DFT results

non-crystalline InGaZnO4 formed by cooling at 270 kelvin per picosecond, Ga atom (bonded to 4 O at 1.80 to 1.89 Å) (the higher in coupling of 2 such), defect-free, quenched sample 8
functional: LAK on r2SCAN geometries
remark: such values missed their lab check; a learned potential made the glass
⁷¹Ga C_Q: -12.5 MHz

Ga2O3 with an amorphous structure, Ga atom (bonded to 5 O; 3.27 Å from the defect) at an O vacancy (charge +2; the missing O was bonded to 3 Ga; nearest metals Ga at 2.2 Å, Ga at 2.3 Å, Ga at 2.7 Å, Ga at 3.3 Å and Ga at 3.8 Å)
functional: HSE06 on r2SCAN geometries
remark: such values missed their lab check; a learned potential made the glass
⁷¹Ga C_Q: 7.8 MHz